Computed values

At the HSE06 hybrid DFT level, WI6 (#162) shows a calculated Eg (direct) of 0.10 eV and a calculated band gap including spin-orbit coupling of 0.00 eV.
At the r2SCAN meta-GGA level, Cu2PdSn (Pmmn) shows a mean Bader effective charge QB of Cu of 0.03 e, a mean Bader effective charge QB of Pd of -0.55 e and a mean Bader effective charge QB of Sn of 0.48 e.